Simulation summary

Crystal, Space group, Theory, Compression modulus [GPa]
EuGe2-type CaSi2, #164, r2SCAN+rVV10, 66
Mg2GeSiP4, #82, r²SCAN, 75